Computed values

Within DFT (r2SCAN), diffusion of sulfur-site nitrogen via sulfur vacancies in cubic SZn (path: the lowest for long-range travel, charge +1) (remark: not checked against measurements) is found to have a migration barrier at a hydrostatic volume change of +1.5% of 2.749 eV, a migration barrier at +2% biaxial strain in the (001) plane in the most favourable orientation of 2.457 eV, a migration barrier at -1% strain under uniaxial stress along [110] in the most favourable orientation of 2.712 eV and a migration barrier at +1% strain under uniaxial stress along [110] in the most favourable orientation of 2.726 eV.